Within optB88-vdW//rev-vdW-DF2, the surface reaction RhCl(CO)(a) → RhCl(a) + CO(a) on Si-terminated MnP-structured RhSi(011) (axes b < a < c) (remark: the same calculation in rev-vdW-DF2 missed its lab check; the barrier may be far too high, as the path may not begin at the reactant's lowest pose) is found to have an activation barrier from the adsorbed reactant of 0.94 eV. the reaction chain-C6* → CCCC* + C2* on Si-terminated tetragonal MoSi2(112) (chain-C6: a chain of bare carbon atoms) was studied in rev-vdW-DF2 (remark: this method missed its lab check), where its activation barrier from the adsorbed reactant equals 2.37 eV. Within rev-vdW-DF2, the carbon-depositing step CC(C)O* → CCO* + C* on the (10-15) face of ruthenium (remark: this method missed its lab check) is found to have an activation barrier from the adsorbed reactant of 0.81 eV. the reaction SiH2I* → SiHI* + H* on Ni/Si-terminated NiSi(010) (axes b < a < c) was studied in rev-vdW-DF2 (remark: this method missed its lab check; the barrier may be too low, as DFT didn't follow the whole path), where its activation barrier from the adsorbed reactant equals 0.34 eV. the decomposition of adsorbed Al(Me-amd)Cl to adsorbed Al(Me-amd) and adsorbed Cl on Al3Sc(111) terminated by both Al and Sc (Me-amd: N,N'-dimethylacetamidinate) was studied in optB88-vdW//rev-vdW-DF2 (remark: the same calculation in rev-vdW-DF2 missed its lab check), where its activation barrier from the adsorbed reactant equals 0.32 eV. the reaction Al(Me-amd)(CH3)* → Al(Me-amd)* + CH3* on Co(0001) (Me-amd: N,N'-dimethylacetamidinate) was studied in optB88-vdW//rev-vdW-DF2 (remark: the same calculation in rev-vdW-DF2 missed its lab check), where its activation barrier from the adsorbed reactant equals 1.70 eV. the reaction Co(iPr-amd)* → Co(CH3CH(CH3)NC(CH3)NC(CH3)CH3)* + H* on Co/Si-terminated CoSi(100) (iPr-amd: N,N'-diisopropylacetamidinate) was studied in RPBE//rev-vdW-DF2 (remark: the barrier may be too low, as DFT didn't follow the whole path), where its activation barrier from the adsorbed reactant equals 1.30 eV. Within r2SCAN+rVV10//rev-vdW-DF2, the fragmentation of adsorbed Al(C2H5)3 into Al(C2H5)2 and C2H5 adspecies on Al-terminated Al3Ta(110) (remark: the same calculation in rev-vdW-DF2 missed its lab check; it probably has a faster way to split; an earlier saddle may be higher; the top lies below the separated reactants or products) is found to have an activation barrier from the adsorbed reactant of 0.13 eV and an energy of the transition state relative to the gas-phase reactant of -1.48 eV. CpH(ads) → Cp(ads) + H(ads) on Si-terminated TaSi2(10-12) was studied in optB88-vdW//rev-vdW-DF2 (remark: the same calculation in rev-vdW-DF2 missed its lab check; a much lower path may exist), where its activation barrier from the adsorbed reactant equals 1.13 eV and its energy of the transition state relative to the gas-phase reactant equals -0.11 eV. CCCHCHCCHO(a) → CCCHCHCCO(a) + H(a) on the Mo(111) facet was studied in optB88-vdW//rev-vdW-DF2 (remark: the same calculation in rev-vdW-DF2 missed its lab check), where its activation barrier from the adsorbed reactant equals 0.47 eV. Within RPBE//rev-vdW-DF2, splitting of RhH(CO)4* into co-products RhH(CO)3* and CO* on the (111) face of rhodium (remark: a bond is so stretched that an adsorbate may be little more than its pieces; the barrier may be far too high, as the path may not begin at the reactant's lowest pose; it probably has a faster way to split) is found to have an activation barrier from the adsorbed reactant of 0.22 eV. the splitting of adsorbed Ta(NH3)Br5 into adsorbed Ta(NH3)Br4 and one bromine adatom on the nitrogen-terminated (10-11) plane of epsilon-phase TaN was studied in r2SCAN+rVV10//rev-vdW-DF2 (remark: the same calculation in rev-vdW-DF2 missed its lab check; the saddle is mainly another motion than the bond's breaking; the top lies below the separated reactants or products), where its activation barrier from the adsorbed reactant equals -0.02 eV. HBr* → Br* + H* on Al-terminated γ-TiAl(110) was studied in optB88-vdW//rev-vdW-DF2 (remark: the same calculation in rev-vdW-DF2 missed its lab check), where its activation barrier from the adsorbed reactant equals 0.02 eV and its energy of the transition state relative to the gas-phase reactant equals -0.29 eV. the reaction Al(CH3)ClI* → Al(CH3)I* + Cl* on Al-terminated θ-CuAl2(001) was studied in r2SCAN+rVV10//rev-vdW-DF2 (remark: the same calculation in rev-vdW-DF2 missed its lab check), where its activation barrier from the adsorbed reactant equals 0.41 eV and its energy of the transition state relative to the gas-phase reactant equals -1.39 eV. CH3O* → HCHO* + H* on Al/Rh-terminated RhAl(110) was studied in RPBE//rev-vdW-DF2, where its activation barrier from the adsorbed reactant equals 1.09 eV. cyclo[C(CHCH3)CHCHCHCH]* to cyclo[C(CHCH2)CHCHCHCH]* + H* over Ru/Si-terminated CsCl-type RuSi(110) was studied in rev-vdW-DF2 (remark: this method missed its lab check), where its activation barrier from the adsorbed reactant equals 0.83 eV and its energy of the transition state relative to the gas-phase reactant equals -0.89 eV.